DFT results

Formula  Case  Functional  Remark  O 1s core-level shift (CLS) referenced to the same atom in the defect-free cell [eV]
4H-SiC with SiO2 films on its polar faces  O atom (bonded to 2 Si at 1.60 to 1.70 Å with an angle of 155°; 3.1 Å from the defect's centre; 1.0 Å into the amorphous SiO2 from the interface at the Si face (0001) of 4H-SiC) at an O vacancy with added F (charge -1; 0.8 Å into the amorphous SiO2 from the interface at the Si face (0001) of 4H-SiC) in a stack  r2SCAN ΔSCF on HSE06 geometries  atoms' shifts narrowly missed their lab check; one small model of the interface; the passivant doesn't stay bonded at the defect  -1.22